Computed values

formula & space group & functional & remark & highest phonon wavenumber at q = 0 (without LO–TO splitting) [cm^-1] \\
\hline
Hg4SSe2Te & P3m1 & MACE-MPA-0 (machine-learned potential) & without LO-TO splitting & 227 \\